{"compound": "Mg3Zn2Te5", "space_group": "Cm", "method": "r²SCAN", "remark": "doubtful: it includes the strain energy of another functional's geometry", "ΔH_f [eV/atom]": -0.85}
{"compound": "HfSnO₄", "space_group": "Cc, monoclinic", "method": "PBEsol", "remark": "doubtful", "harmonic average of the effective mass of holes over crystal directions [m_0]": 4.428}
{"compound": "NbHf₂Ge₂", "space_group": "P4/mbm, tetragonal", "method": "r²SCAN", "volume [Å³/atom]": 18.0}
{"compound": "GaCo₂Mn₄Si", "space_group": "P4̄m2, tetragonal", "system": "ε_biax = +2.4% in the (001) plane, all other strains zero", "method": "r²SCAN", "remark": "doubtful: the run may have ended in a false, metastable or unconverged electronic or spin state", "net magnetic moment μ [Bohr magnetons per atom]": 1.93}
{"compound": "Co2Ni3Cu2Al7", "space_group": "Amm2", "system": "-3% biaxial strain in the (010) plane", "method": "r²SCAN", "theoretical band gap [eV]": 0.00}
{"compound": "CdCs₂F₄", "space_group": "I4/mmm, tetragonal", "system": "lattice fixed to that of Cs₂MnF₄", "method": "r²SCAN", "B_0 [GPa]": 59}
{"compound": "Fe4ZnGaN2", "space_group": "P-6m2", "method": "PET-OMat-S (machine-learned potential)", "remark": "doubtful: it relaxed to a cell whose proportions differ from the given one's by over 8%", "volume [Å³/atom]": 10.8}
{"compound": "GaLuCl₆", "space_group": "C2, monoclinic", "method": "PBEsol", "theoretical band gap [eV]": 3.47}
{"compound": "Ti₂Sb", "space_group": "Pnma, orthorhombic", "method": "HSE06", "density of electronic states g(E) within roughly 0.4 eV on either side of the Fermi level [states/eV per atom]": 0.599}
{"compound": "C₅H₁₂Cl₂N₄OZn", "space_group": "P1̄, triclinic", "method": "optB88-vdW+U", "remark": "doubtful", "electron effective mass m* [m_0]": 3.41}
{"compound": "WCu₂MgN₄", "space_group": "I4̄2m, tetragonal", "system": "-3% uniaxial strain parallel to [100]", "method": "PBEsol+DMFT", "theoretical band gap [eV]": 0.00}
{"compound": "PtSn₂TiS₈", "space_group": "Cm, monoclinic", "method": "PET-OMat-S (machine-learned potential)", "remark": "doubtful: it includes the strain energy of another functional's geometry", "ΔH_f [eV/atom]": -0.58}
{"compound": "MoPt3S8", "space_group": "C2/m", "method": "SOGGA", "density of electronic states g(E) within roughly 0.4 eV on either side of the Fermi level [states/eV per atom]": 0.319}
{"compound": "RuO₄", "space_group": "C2/c, monoclinic", "system": "biaxial ε_∥ = -1%, (001) plane", "method": "BEEF-vdW", "remark": "doubtful", "harmonic average of the effective mass of holes over crystal directions [m_0]": 5.385}
{"compound": "ZnPdCoCa₂", "space_group": "Imm2, orthorhombic", "method": "PBEsol", "ΔH_f [eV/atom]": -0.28}
{"compound": "WZrCSi", "space_group": "R3m, rhombohedral", "method": "r²SCAN", "volume [Å³/atom]": 14.6}
{"compound": "cubic Si₃N₄", "system": "biaxial ε_∥ = +1.5%, (111) plane", "method": "TM", "theoretical minimum direct band gap [eV]": 3.087, "measured": "unstrained Si3N4 (c (cubic), Fd-3m): band gap = 4.8 eV"}
{"compound": "GaPd₅", "space_group": "Pmmn, orthorhombic", "method": "r²SCAN", "elastic-constant Debye temperature T_D [K]": 198.0}
{"compound": "IrRu₂O₆", "space_group": "P3̄m1, trigonal", "system": "biaxial ε_∥ = -1.6%, (0001) plane", "method": "r²SCAN", "lattice strain perpendicular to the (0001) planes [%]": 2.201}
{"compound": "C₂N₂O₆S₂", "space_group": "C2/c, monoclinic", "system": "under 6 GPa pressure", "method": "HSE12s", "theoretical minimum direct band gap [eV]": 5.464}
{"compound": "HfZrSbAs", "space_group": "P63mc", "method": "AM05", "remark": "doubtful: it includes the strain energy of another functional's geometry", "energy relative to the P6̄m2 ordering [meV atom⁻¹]": -0.663}
{"compound": "CuAgS₆", "space_group": "C2/m, monoclinic", "method": "r2SCAN+rVV10", "ΔH_f [eV/atom]": -0.10}
{"compound": "HfSiO₄", "space_group": "F4̄3m, cubic", "method": "DD-RSH-CAM", "theoretical band gap [eV]": 9.51, "measured": "HfSiO4 (amorphous): band gap = 6.0 eV"}
{"compound": "LiVPtZn", "space_group": "F-43m", "method": "r2SCAN+rVV10", "ΔH_f [eV/atom]": -0.41}
{"compound": "RbGdTe2", "space_group": "R-3m", "method": "r²SCAN", "harmonic average of the effective mass of holes over crystal directions [m_0]": 0.338, "G_VRH [GPa]": 17.74, "E_Hill [GPa]": 44.25, "elastic tensor component C11 [GPa]": 55.46, "elastic tensor component C12 [GPa]": 15.19, "elastic tensor component C13 [GPa]": 18.27}
{"compound": "Ni₂Mo₂W", "space_group": "I4mm, tetragonal", "system": "-0.8% uniaxial strain parallel to [001]", "method": "r²SCAN", "density of electronic states g(E) within roughly 0.2 eV on either side of the Fermi level [states/eV per atom]": 0.313, "E(ε) − E(0) [meV atom⁻¹]": 1.100, "applied uniaxial stress (σ > 0 for tension) [GPa]": -3.238}
{"compound": "ZrHf₂Se₄Te₂", "space_group": "P3̄m1, trigonal", "method": "r2SCAN+D3(BJ)", "unit cell dimension a [Å]": 3.830, "c [Å]": 19.20, "density ρ [g/cm3]": 6.942, "average nearest-neighbor distance [Å]": 2.719}
{"compound": "TaNb3As4Se4", "space_group": "C2", "method": "r²SCAN", "unit cell dimension a [Å]": 6.270, "b [Å]": 12.29, "c [Å]": 6.269, "density ρ [g/cm3]": 7.831, "average nearest-neighbor distance [Å]": 2.640, "lattice parameter β (conventional cell) [deg]": 109.3}
{"compound": "SnCo₂Mg₂", "space_group": "P4/mbm, tetragonal", "method": "r²SCAN", "remark": "doubtful; without LO-TO splitting", "highest-frequency Γ mode without LO–TO splitting [1/cm]": 281}
{"compound": "Al₃Ga₄P₆As", "space_group": "R3m, rhombohedral", "system": "biaxial ε_∥ = -1%, (101̄0) plane", "method": "PBEsol", "harmonic average of the effective mass of holes over crystal directions [m_0]": 0.320, "E(ε) − E(0) [meV atom⁻¹]": 2.340, "mean in-plane stress σ_∥ (positive = tensile) [GPa]": -1.749}
{"compound": "MgPb3Sn2Se6", "space_group": "P3m1", "method": "vdW-DF2", "remark": "without LO-TO splitting", "highest-frequency Γ mode without LO–TO splitting [1/cm]": 207}
{"compound": "AlBPSb", "space_group": "Pm, monoclinic", "system": "ε_biax = -3% in the (001) plane, all other strains zero", "method": "r²SCAN", "E(ε) − E(0) [meV atom⁻¹]": 23.20, "mean in-plane stress σ_∥ (positive = tensile) [GPa]": -6.432}